Simulation summary

Calculations on the Co_Si substitutional defect at the (110) twin boundary in MnP-type NiSi (substitutional at a Si site 1.9 Å from the GB plane, one solute per 0.68 nm²) with r2SCAN (remark: not checked against measurements) yield an E_seg relative to a substitutional site in bulk NiSi (negative if bound) of -0.24 eV.